compound; case; theory; remark; electronic reaction energy [eV]; reaction free energy with each gas at 1 bar (200 °C) [eV]; reaction free energy with each gas at 1 bar (300 °C) [eV]; reaction free energy with each gas at 1 bar (400 °C) [eV]
the reaction Ru(CH2CHCH2)2(cod)(g) + 7 N2H4(g) → Ru(s) + 14 HCN(g) + 18 H2(g); cod: 1,5-cyclooctadiene; optB88-vdW//rev-vdW-DF2; this method missed its lab check, putting depositions too far uphill; 15.68; -5.51; -8.92; -12.38
reaction Mo(CH2CHCHCH2)3(g) + 3/2 (CH3)3CNH2(g) → Mo(s) + 3/2 CH3C(CH2)CH3(g) + 3 CH3CHCH2(g) + 3/2 CH3CN(g); -; rev-vdW-DF2; this method missed its lab check, putting depositions too far uphill; 0.72; -2.86; -3.55; -4.23